Calculated properties

zinc-blende GaAs, (110) facet, 4.1 Å film; revPBE+D3 (remark: doubtful: it includes the strain energy of another functional's geometry); surface energy γ 0.70 J/m^2; vs expt.: surface energy 0.87 J/m² ((110) face, fracture energy, fracture experiments)
ordered W₀.₅Mo₀.₅ in P2₁/m, no. 11, (001) facet, 10.4 Å film; DFT (LDA) (remark: doubtful: it includes the strain energy of another functional's geometry); surface energy γ 3.39 J/m^2